Calculated properties

SbAs3Se6 (space group No. 11), antisite Se on the As sublattice, atomic position 2e: 0.36, 0.25, 0.95 by r2SCAN+rVV10 with HSE06 band edges (remark: further charges may be stable) => ZPL (h⁺ capture at q = -1) 0.73 eV, relaxation energy E_rel (hole capture, initial charge -1) 0.73 eV